First-principles data

| Crystal | Space group | Functional | Real part ε_1 of the complex permittivity for 633 nm light | Imaginary part of the dielectric constant at a wavelength of 633 nm |
|---|---|---|---|---|
| Mg2TiPd3 | P4/mmm | DFT-r2SCAN | -5.4 | 17 |
| tetragonal Ni4Sn2Y | I4/mcm | DFT-r2SCAN | -0.65 | 14 |
| TaNbCo | Fmmm | DFT-r2SCAN | -3.0 | 30 |
| ErPt2 Laves phase | - | DFT-r2SCAN | 17 | 20 |
| Y5MgAg6 | Immm | DFT-r2SCAN | -4.0 | 6.0 |
| tetragonal LaMgSn | P4/nmm | DFT-r2SCAN | 10 | 23 |
| tetragonal RhZn3 | I4/mmm | DFT-r2SCAN | -2.9 | 15 |
| monoclinic ordered LaGa1.5Al1.5 | Pm | DFT-r2SCAN | -9.4 | 30 |
| orthorhombic Ge6Tm4Zn5 | Cmc2_1 | DFT-r2SCAN | 17 | 23 |
| trigonal IrMg6Rh2 | P-3m1 | DFT-r2SCAN | -7.5 | 17 |
| La3Te2S | P-3m1 | r2SCAN+rVV10 | -0.15 | 3.3 |
| Y2Ni4PtGe3 | P-4m2 | DFT-r2SCAN | -5.2 | 17 |
| Ca2Ir2Zn3Al | Cm | DFT-r2SCAN | -6.0 | 23 |
| tetragonal Hf2SnZr | P4/mmm | DFT-r2SCAN | -5.9 | 14 |
| cubic AlAuCuSc | F-43m | DFT-r2SCAN | -5.0 | 17 |
| monoclinic AgAu3Pd4 | P2/m | DFT-r2SCAN | -9.2 | 18 |
| BaPtZn | P63/mmc | DFT-r2SCAN | -2.6 | 14 |
| orthorhombic Al4PtRu3 | Pmmm | DFT-r2SCAN | 2.0 | 9.8 |
| orthorhombic HfPtY | Pnma | DFT-r2SCAN | 1.7 | 17 |
| orthorhombic CaPt2Si | Pnma | DFT-r2SCAN | 0.96 | 16 |
| hexagonal HfSb | P6_3/mmc | DFT-r2SCAN | 5.3 | 13 |
| tetragonal La3Ru2Zn | P4/mmm | DFT-r2SCAN | 0.57 | 24 |
| tetragonal IrTe4Y5 | I4/mmm | r2SCAN+rVV10 | 6.8 | 3.8 |
| orthorhombic Ga4Mg2Sr | Immm | DFT-r2SCAN | 4.5 | 19 |